DFT results

According to DFT-PBE, ZrSn3S8 (zirconium tin sulfide) (space group R-3m, no. 166) (ε_[0001] = -1%, uniaxial) has a calculated band gap of 0.69 eV.
At the HSE06@PBE level, θ-Al2O3 (space group C2/m) (+4.5% biaxial strain in the (001) plane) shows a calculated band gap of 5.61 eV. Experiment gives unstrained Al2O3 (θ, C2/m) a band gap of 7.4 eV.